According to PBEsol on rescaled r2SCAN geometries, (011̄2) cleavage with H occupying interstitial sites on the fracture plane in rhombohedral lithium tantalate [R3c] (LiNbO₃ type, 7.12 H nm⁻² or 2 per 2D primitive cell, neutral, cut at 1.03 Å plane spacing, Li/O terminations) (remark: not checked against measurements; may depend on the slab's thickness) has a W_sep(with H) − W_sep(pure) per H atom for rigid cleavage of -0.84 eV.